First-principles data

Cr (space group Im-3m), (001) biaxial strain, ε = -0.5% / LDA / density of states within about 0.2 eV of the Fermi level: 0.676 states/eV per atom / mean Fermi velocity: 5.562 10⁵ m/s / energy relative to the unstrained cell: 1.073 meV/atom / mean in-plane stress, positive in tension: -3.189 GPa